Calculated properties

When Fe on Ta's site in ferroelectric LiTaO3 [R3c] is calculated with r²SCAN, the number of unpaired spins in charge state -3 is 4, the m_loc(Fe), q = +5, PAW-sphere projection is 1.76 Bohr magnetons, the m_loc(Fe), q = +4, PAW-sphere projection is 2.00 Bohr magnetons, the m_loc(Fe), q = +2, PAW-sphere projection is 2.27 Bohr magnetons, the m_loc(Fe), q = +1, PAW-sphere projection is 2.29 Bohr magnetons and the m_loc(Fe), q = 0, PAW-sphere projection is 2.43 Bohr magnetons.
When Ti replacing Sb (TiSb) in antimonselite (Sb₂Se₃) (substitutional on Wyckoff letter c (multiplicity 4), selenium coordination number 5, mean neighbour distance 2.84 Å) is calculated with r2SCAN+rVV10 (remark: a lower state may be missing; the spin is unsure), the number of unpaired spins in charge state +1 is 0.0, the number of unpaired spins in charge state 0 is 1, the number of unpaired spins in charge state -1 is 0.0 and the number of unpaired spins in charge state -2 is 1.
We ran r²SCAN on a Pt interstitial defect (Ptᵢ) in c-BN (remark: the spin is unsure; a lower state may be missing) and found that its number of unpaired spins in charge state +2 is 0.0.
When Na replacing Cd (NaCd) in zinc-blende CdTe is calculated with r2SCAN+rVV10, the number of unpaired spins in charge state 0 is 1 and the number of unpaired spins in charge state -1 is 0.0.